r2SCAN meta-GGA gives Ti at the (11-22)[1-100] symmetric tilt grain boundary in hcp Ru (1.06 solute atoms per nm²) (remark: this method missed its lab check) a lowest segregation energy E_seg,min with respect to the most stable solute site in bulk Ru (negative if bound) of -0.28 eV.